a Si dangling bond (backed by three Si) near the interface of HfO2/SiO2 on Si(001) (model 2), 0.6 Å into the Si from interface 1, the upper (001) face of Si against SiO2, total charge 0, reaction: Si• + H2 → Si-H + H / HISS + transition-state theory with a kT/h prefactor (remark: one path at one site in one model; the same calculation in HSE06 missed its lab check) / order of magnitude, log10(k/s⁻¹), of the forward rate with zero-point vibrational energy correction at 125 °C 0.4 / order of magnitude, log10(k/s⁻¹), of the forward rate with zero-point vibrational energy correction at 400 °C 5.7
regular Ga-O bonding site near the all-amorphous interface of HfO<sub>2</sub> on InGaZnO<sub>4</sub>, 1.4 Å into the amorphous InGaZnO4 from interface 2, total charge 0, reaction: among the atoms of Ga-O + H2, a step that breaks Ga-O and H-H and forms Ga-O, In-H, Zn-O and O-H / HISS + transition-state theory with a kT/h prefactor (remark: one path at one site in one model; a more direct path may be much lower; not checked against measurements) / order of magnitude, log10(k/s⁻¹), of the forward rate with zero-point vibrational energy correction at 125 °C 0.4 / order of magnitude, log10(k/s⁻¹), of the forward rate with zero-point vibrational energy correction at 400 °C 5.7 / log10(k<sub>reverse</sub> [s⁻¹]) at 125 °C, incl. ZPE -1.2 / log10(k<sub>reverse</sub> [s⁻¹]) at 400 °C, incl. ZPE 4.8
a regular Si-Si bond near the interface of SiO2 on Si0.75Ge0.25(001) strained to Si, 1.6 Å into the Si0.75Ge0.25 from interface 1, total charge 0, reaction: Si-Si + NH3 → Si-NH2 + H-Si / r²SCAN + transition-state theory with a kT/h prefactor (remark: one path at one site in one model; the start differs between HSE06 and r2SCAN; not checked against measurements) / order of magnitude, log10(k/s⁻¹), of the forward rate with zero-point vibrational energy correction at 125 °C -15.2 / order of magnitude, log10(k/s⁻¹), of the forward rate with zero-point vibrational energy correction at 400 °C -3.5
O vacancy near the amorphous Al<sub>2</sub>O<sub>3</sub>/β-Ga<sub>2</sub>O<sub>3</sub>(-201) interface, 1.1 Å into the amorphous Al2O3 from interface 1, total charge 0, reaction: the O vacancy + H2 → 2 H on its cations / r²SCAN+rVV10 + transition-state theory with a kT/h prefactor (remark: one path at one site in one model; not checked against measurements) / order of magnitude, log10(k/s⁻¹), of the forward rate with zero-point vibrational energy correction at 125 °C 8.6 / order of magnitude, log10(k/s⁻¹), of the forward rate with zero-point vibrational energy correction at 400 °C 10.6 / log10(k<sub>reverse</sub> [s⁻¹]) at 125 °C, incl. ZPE -19.4 / log10(k<sub>reverse</sub> [s⁻¹]) at 400 °C, incl. ZPE -6.0
dangling orbital on arsenic back-bonded to two Ga atoms close to where Al<sub>2</sub>O<sub>3</sub> meets the As-terminated (001) face of GaAs, 0.7 Å into the GaAs from interface 1, the upper As-terminated (001) face of GaAs against Al2O3, total charge 0, reaction: among the atoms of As• + H2O, a step that breaks O-H and forms As-H and Al-O / r²SCAN+rVV10 + transition-state theory with a kT/h prefactor (remark: one path at one site in one model; a more direct path may be much lower; the reactants have a lower arrangement; not checked against measurements) / order of magnitude, log10(k/s⁻¹), of the forward rate with zero-point vibrational energy correction at 125 °C 10.4 / order of magnitude, log10(k/s⁻¹), of the forward rate with zero-point vibrational energy correction at 400 °C 11.6
non-defective Al–O bond near the a-Al<sub>2</sub>O<sub>3</sub>/In<sub>2</sub>O<sub>3</sub>(001) (bixbyite) interface, 0.4 Å into the amorphous Al2O3 from interface 1, total charge 0, reaction: Al-O + H2 → Al-H + H-O / r²SCAN+rVV10 + transition-state theory with a kT/h prefactor (remark: one path at one site in one model; the bonds that change differ from those named; not checked against measurements) / order of magnitude, log10(k/s⁻¹), of the forward rate with zero-point vibrational energy correction at 125 °C -2.5 / order of magnitude, log10(k/s⁻¹), of the forward rate with zero-point vibrational energy correction at 400 °C 4.0
regular In-O bonding site near the all-amorphous interface of SiO<sub>2</sub> on InGaZnO<sub>4</sub>, 1.8 Å into the amorphous InGaZnO4 from interface 1, total charge 0, reaction: In-O + H2 → In-H + H-O / HISS + transition-state theory with a kT/h prefactor (remark: one path at one site in one model; not checked against measurements) / order of magnitude, log10(k/s⁻¹), of the forward rate with zero-point vibrational energy correction at 125 °C 8.6 / order of magnitude, log10(k/s⁻¹), of the forward rate with zero-point vibrational energy correction at 400 °C 10.6
near-interface N dangling bond back-bonded to three Ga atoms in Al<sub>2</sub>O<sub>3</sub>/GaN(0001), 1.1 Å into the GaN from interface 2, the N face, (000-1), of GaN against Al2O3, total charge +1, reaction: among the atoms of N-H + H on an anion, a step that breaks N-H and O-H and forms N-H, Al-O and O-H / HSE06 + transition-state theory with a kT/h prefactor (remark: one path at one site in one model; a more direct path may be much lower; the reactants have a lower arrangement; not checked against measurements) / order of magnitude, log10(k/s⁻¹), of the forward rate with zero-point vibrational energy correction at 125 °C 3.6 / order of magnitude, log10(k/s⁻¹), of the forward rate with zero-point vibrational energy correction at 400 °C 7.6
V_O near the interfaces of a Hf<sub>0.5</sub>Zr<sub>0.5</sub>O<sub>2</sub>/SiO<sub>2</sub> bilayer on Si(001), 1.7 Å into the amorphous Hf0.5Zr0.5O2 from interface 2, the first interface of SiO2 with Hf0.5Zr0.5O2, total charge +1, reaction: H in the O vacancy → the vacancy + H on a nearby anion / HISS + transition-state theory with a kT/h prefactor (remark: one path at one site in one model; not checked against measurements) / order of magnitude, log10(k/s⁻¹), of the forward rate with zero-point vibrational energy correction at 125 °C -13.9 / order of magnitude, log10(k/s⁻¹), of the forward rate with zero-point vibrational energy correction at 400 °C -2.7 / log10(k<sub>reverse</sub> [s⁻¹]) at 125 °C, incl. ZPE 9.7 / log10(k<sub>reverse</sub> [s⁻¹]) at 400 °C, incl. ZPE 11.3
a Ge dangling bond (backed by three Ge) near the interface of GeO2 on Ge(001), 0.9 Å into the Ge from interface 1, total charge 0, reaction: Ge• + HF → Ge-F + H / r²SCAN + transition-state theory with a kT/h prefactor (remark: one path at one site in one model; a route with other bond changes is lower; may include a change elsewhere in the stack; not checked against measurements) / order of magnitude, log10(k/s⁻¹), of the forward rate with zero-point vibrational energy correction at 125 °C -7.0 / order of magnitude, log10(k/s⁻¹), of the forward rate with zero-point vibrational energy correction at 400 °C 1.3
dangling bond on a Ga atom back-bonded to two As and one O, near the interface between Al<sub>2</sub>O<sub>3</sub> and In<sub>0.5</sub>Ga<sub>0.5</sub>As(001) terminated by cations, 0.5 Å into the In0.5Ga0.5As from interface 2, the lower cation-terminated (001) face of In0.5Ga0.5As against Al2O3, total charge +1, reaction: Ga-H + H on an anion → bare Ga + H2 / r²SCAN + transition-state theory with a kT/h prefactor (remark: one path at one site in one model; not checked against measurements) / order of magnitude, log10(k/s⁻¹), of the forward rate with zero-point vibrational energy correction at 125 °C 4.1 / order of magnitude, log10(k/s⁻¹), of the forward rate with zero-point vibrational energy correction at 400 °C 8.0 / log10(k<sub>reverse</sub> [s⁻¹]) at 125 °C, incl. ZPE 9.0 / log10(k<sub>reverse</sub> [s⁻¹]) at 400 °C, incl. ZPE 10.8
Si4O5N2 on Si(001), Si dangling bond (backed by three Si, a centre of the Pb family) near the interface, 0.9 Å into the Si from interface 1, total charge 0, reaction: Si• + HF → Si-F + H / r²SCAN+rVV10 + transition-state theory with a kT/h prefactor (remark: one path at one site in one model; a route with other bond changes is lower; the released atom ends up bonded, not free; not checked against measurements) / order of magnitude, log10(k/s⁻¹), of the forward rate with zero-point vibrational energy correction at 125 °C 6.5 / order of magnitude, log10(k/s⁻¹), of the forward rate with zero-point vibrational energy correction at 400 °C 9.4 / log10(k<sub>reverse</sub> [s⁻¹]) at 125 °C, incl. ZPE -2.2 / log10(k<sub>reverse</sub> [s⁻¹]) at 400 °C, incl. ZPE 4.2